| compound | space group | theory | shear elastic modulus [GPa] | elastic modulus [GPa] |
|---|---|---|---|---|
| Mg2TiO3 | P-6m2, hexagonal | DFT-r2SCAN | 146 | 349 |
| NaZr2O2 | R-3m, rhombohedral | DFT-r2SCAN | 76 | 186 |